Simulation summary

| Formula | System | Functional | Theoretical E_g (direct) [eV] |
|---|---|---|---|
| WSSe | freestanding sheet, bilayer, 0° twist, S atop Se | r2SCAN+rVV10 | 1.307 |
| GaS | sheet, two layers, turned 180°, S over Ga | PBE+D3(BJ) | 2.179 |
| MoTe2 | freestanding sheet, bilayer, 180° twist, Te on top of Te | r2SCAN+rVV10 | 1.219 |
| InTe | freestanding sheet, double layer, 180° relative rotation, Te facing a hollow of the other layer | DFT-HSE06 | 1.586 |
| PbCl2 | freestanding sheet, bilayer, 180° twist, Cl on top of Cl | rev-vdW-DF2 | 3.331 |
| PbSe | freestanding sheet, bilayer, 180° twist, Pb on top of Pb | GLLB-SC | 0.926 |
| PtSe2 | freestanding sheet, bilayer, 0° twist, Se atop Se | PBE+D3(BJ) | 1.003 |
| BiSbSTe2 | freestanding sheet, bilayer, 0° twist, Te atop Te | PBE+D3(BJ) | 0.839 |
| WS2 | freestanding sheet, double layer, interlayer rotation 180°, S at the W top site | DFT-r2SCAN | 1.933 |
| InSe | freestanding sheet, double layer, interlayer rotation 180°, Se at the In top site | PBE+D3(BJ) | 1.182 |
| SnS2 | sheet | DFT-HSE06 | 2.689 |
| WTe2 | sheet, two layers, parallel, Te over a hollow | DFT-HSE06 | 1.579 |
| Bi2SeTe2 | freestanding sheet | PBE+D3(BJ) | 1.228 |
| CdCl2 | freestanding sheet, bilayer, 180° twist, Cl on top of Cl | HSE06@PBE | 5.150 |
| MoSe2 | freestanding sheet, bilayer, 0° twist, Se atop Se | GLLB-SC | 2.118 |
| WSTe | freestanding sheet, double layer, interlayer rotation 180°, S at the W top site | DFT-HSE06 | 0.800 |
| Bi2SSe2 | freestanding sheet, bilayer, 0° twist, Se atop S | HSE06+D3(BJ) | 0.973 |
| ScSbSeTe2 | freestanding sheet, 180°-twisted bilayer with Se directly above non-interfacial Te | WC | 0.469 |
| HgGeSe2 | freestanding sheet | DFT-r2SCAN | 0.302 |
| BiSbSe2Te | sheet, two layers, parallel, Se over Te | HSEsol | 0.906 |
| GaInS2 | freestanding sheet, bilayer, parallel stacking, S above subsurface S | DFT-PBE | 1.389 |
| GeBi2Te4 | freestanding sheet, two monolayers stacked with a 180° twist, tellurium above deeper-lying tellurium | GLLB-SC | 1.209 |
| InS | freestanding sheet, bilayer, 180° twist, S on top of S | PBE+D3(BJ) | 1.600 |
| GaInSeTe | freestanding sheet | rev-vdW-DF2 | 0.404 |